Simulation summary

triclinic W16O49 (P1, no. 1) by DFT (r2SCAN) => bulk elastic modulus 44 GPa